Simulation summary

compound; space group; theory; remark; formation enthalpy [eV atom⁻¹]
Ba2TiSnO6; Pmm2; r2SCAN; doubtful: it includes the strain energy of another functional's geometry; -2.9
V2MnSi; Fm-3m; PBEsol; -; -0.3